DFT results

According to PET-OMat-S (machine-learned potential), a neutral Ga vacancy defect (site 4 of 6) in Ga3PAs2 (P3m1) (36-atom host supercell, chemical potentials taken from the elemental phases) has a defect formation energy of 2.87 eV.
According to DFT (PBEsol), neutral interstitial C in Ba2Pd6SiP (R-3m) (30-atom host supercell, chemical potentials taken from the elemental phases) has a defect formation energy of 2.11 eV.
At the HSE06 hybrid DFT level, a neutral Zr vacancy defect in Zr2PtNi3Si4 (P-4m2) (40-atom host supercell, chemical potentials taken from the elemental phases) (remark: doubtful: it includes the strain energy of another functional's geometry) shows a defect formation energy of 4.19 eV.
According to HSE06 hybrid DFT, a neutral Ga vacancy defect (site 1 of 2) in In2GaP3 (Cm) (36-atom host supercell, chemical potentials taken from the elemental phases) (remark: doubtful: it includes the strain energy of another functional's geometry) has a defect formation energy of 5.41 eV.